{"formula": "NbW6(110)", "sg": "#12", "case": "4.4 Å slab", "xc": "GGA-PBEsol", "calculated E_gap [eV]": 0.0}